Simulation summary

HSE06 hybrid DFT run on Dy₁₄Pb₃S₂₄ (C2) (remark: 4f levels left out) finished: calculated bandgap energy = 2.9 eV
r²SCAN, for the best-conducting or the mean polarisation run on Al₆Cu₆Th (Immm) finished: first plasmon energy Ep (best-conducting or mean polarisation) = 15.79 eV
r²SCAN+rVV10 run on CuLa₃SiSe₇ (P6₃) finished: shear elastic modulus = 31 GPa, tensile modulus = 80 GPa
r²SCAN+rVV10 run on CuSm₂CsSe₄ (Cmcm) finished: shear elastic modulus = 27 GPa, tensile modulus = 69 GPa
HSE06 hybrid DFT run on SnLaO (R3̄m) finished: net magnetization = 0.0 μ_B/atom
full matrix elements in PBEsol, on HSE06's bands run on Rb2TiTeO6 (R3) finished: μh from full matrix elements = 0.2 cm2/V·s
r²SCAN+U run on V₄MnNiO₁₂ (C2) finished: K0 = 62 GPa
Boltzmann equation in r²SCAN+rVV10 run on In₂Mg₂Se₅ (P3̄m1) finished: proportion of κL due to wave-like phonon tunnelling at room temperature (Boltzmann equation, r2SCAN) = 3.61 %, max/min LTC anisotropy at room temperature (DFT-r2SCAN + BTE) = 5.21, κ_lat along the lowest-conductivity axis (T = 300 K, BTE, r²SCAN) = 0.93 W m⁻¹ K⁻¹, average phonon linewidth-to-frequency ratio at room temperature from the Boltzmann transport equation with r2SCAN = 3.53 %, mean phonon thermal conductivity κph at room temperature from r2SCAN (van der Waals interactions included for layered and chain compounds) = 3.54 W m⁻¹ K⁻¹
r²SCAN+DMFT at 600 K with a fixed double counting run on NiMn₃N antiperovskite finished: change in resistivity ρ on lowering the assumed scattering rate from Γ to Γ/10 = 1 %, paramagnetic PF (DMFT, 600 K) = 0.0 μW/(cm K²), electronic contribution to the thermal conductivity of the paramagnetic phase at 600 K (DMFT) = 8.0 W m⁻¹ K⁻¹
Ziman's formula (on r²SCAN's electron-phonon coupling, with PBEsol's spin-orbit correction) run on BiTh3Te2 (P4/mmm) finished: d ln ρe-ph/dT at room temperature (r2SCAN, SOC-corrected where applicable) = 0.343 % per K
r2SCAN meta-GGA run on MoZrP (P4/nmm) finished: average volume per atom = 18 A^3/atom
HSE06 hybrid DFT run on CuAu-type GaInP₂ finished: average volume per atom = 23 A^3/atom